{"formula": "CrTe5", "sg": "#63", "xc": "PBEsol+DMFT", "largest persistent d-electron local moment in the paramagnet [μ_B]": 2.766, "largest instantaneous d-shell moment m_inst [μ_B]": 3.168}